1. triclinic ordered GaSb<sub>0.6</sub>P<sub>0.2</sub>As<sub>0.2</sub> (space group P1): GGA-PBE energy relative to the composition-weighted average of Ga<sub>5</sub>P<sub>4</sub>As and Ga<sub>5</sub>Sb<sub>4</sub>As in their I-4 forms 18.00 meV per atom